decomposition of adsorbed CHCN to adsorbed CH and adsorbed CN on the Ni(111) surface by harmonic transition-state theory on rev-vdW-DF2 (remark: this method missed its lab check on barriers) → log10 k_fwd (s⁻¹) at 200 °C 5.2, log10 k_fwd (s⁻¹) at 300 °C 6.6, log10 k_fwd (s⁻¹) at 400 °C 7.6, log₁₀(k_−1/s⁻¹), reverse step, per site with θ = 1 for each reacting adsorbate, T = 300 °C 4.2